Calculated properties

formula; symmetry; case; method; remark; specific surface energy [J/m2]
Zr2ZnC; Cmcm; (001) surface, 4.5 Å film; BEEF-vdW; doubtful: it includes the strain energy of another functional's geometry; 1.60
RhPdBi4; P4/mmm; (101) surface, 11.6 Å film; r2SCAN+SOC; doubtful: it includes the strain energy of another functional's geometry; 0.46
Li4CuNCl2; Immm; (100) facet, 9.0 Å film; r2SCAN+D3(BJ); -; 1.13
ZrPtSi; P63mc; (10-10) surface, 3.6 Å film; DFT (r2SCAN); -; 2.17
Cs2LiCrBr6; P-3m1; (10-10) facet, 12.9 Å film; CHGNet 0.3.0 (machine-learned potential); -; 0.04
Ni3Sn-type UPt3; -; (0001) facet, 7.4 Å film; PBEsol+SOC; -; 1.52
WRh5; Amm2; (010) facet, 5.4 Å film; DFT-PBEsol; -; 3.14
BaAu2Sn2; P4/nmm; (100) facet, 7.1 Å film; DFT (r2SCAN); -; 0.70
KHBr2; I4/mcm; (100) surface, 10.9 Å film; hybrid DFT (HSE06); -; 0.08
RuCuGa2; P4/mmm; (110) facet, 6.6 Å film; SevenNet-l3i5 (machine-learned potential); -; 1.10
Ir2Cu3; R-3m; (10-11) facet, 9.2 Å film; HISS; doubtful: it includes the strain energy of another functional's geometry; 2.33
SrAuCuSi2; I-4m2; (100) facet, 8.5 Å film; r2SCAN+SOC; -; 1.05
La3Pd2CuAl3; P-62m; (10-10) facet, 12.5 Å film; BLYP; doubtful: it includes the strain energy of another functional's geometry; 0.86
Sr2Ca; I4/mmm; (110) facet, 5.8 Å film; HSE12; doubtful: it includes the strain energy of another functional's geometry; 0.36
Na2ZnPH; P21/m; (100) facet, 6.0 Å film; DFT (LDA); doubtful: it includes the strain energy of another functional's geometry; 0.40
WTiO4; I41md; (110) surface, 7.1 Å film; HSE12; doubtful: it includes the strain energy of another functional's geometry; 0.81
Hf4CuZn3; P4/mmm; (110) facet, 11.4 Å film; hybrid DFT (HSE06); doubtful: it includes the strain energy of another functional's geometry; 1.90
Cs3VO2S2; Imm2; (100) surface, 13.0 Å film; DFT-PBEsol; doubtful: the cells may differ in a second way, such as a distortion that only some of them made, so their differences needn't come from the stated change; 0.02
Hf2NbAl; Cmcm; (010) facet, 14.8 Å film; HSEsol; doubtful: it includes the strain energy of another functional's geometry; 2.38
Ca2Bi3; C2/m; (110) facet, 12.0 Å film; PET-OMat-S (machine-learned potential); -; 0.36
MgAg2In; Fm-3m; (110) surface, 9.4 Å film; DFT-PBEsol; -; 0.82
LaVO4; I41/a; (001) surface, 14.8 Å film; DFT (LDA); doubtful: it includes the strain energy of another functional's geometry; 0.87
Ti3In; I4/mmm; (100) facet, 4.0 Å film; MACE-MPA-0 (machine-learned potential); -; 1.51
Sr2HfPbO6; P21/c; (010) facet, 11.8 Å film; DFT-PBEsol; -; 1.14
TiTa; P4/nmm; (001) facet, 6.4 Å film; hybrid DFT (HSE06); doubtful: it includes the strain energy of another functional's geometry; 1.48
Rh4Cu; R-3m; (10-11) facet, 4.6 Å film; PET-OMAD-S (machine-learned potential); -; 2.36
Zr2Ti2C3; C2/m; (001) facet, 15.8 Å film; PET-OMat-S (machine-learned potential); -; 1.65
Ta3W4Cr; P4/mmm; (110) facet, 6.7 Å film; hybrid DFT (HSE06); doubtful: it includes the strain energy of another functional's geometry; 3.38
MnFe3Co; Imm2; (110) facet, 7.9 Å film; mBEEF; doubtful: it includes the strain energy of another functional's geometry; 2.15
Ti2Ag; I4/mmm; (100) facet, 4.4 Å film; DFT-PBEsol; -; 2.03
Cu2HfS3; P21/m; (010) surface, 5.5 Å film; optB88-vdW; doubtful: it includes the strain energy of another functional's geometry; 0.84
Cs2KCrBr6; Fm-3m; (110) facet, 7.9 Å film; DFT-PBEsol; -; 0.14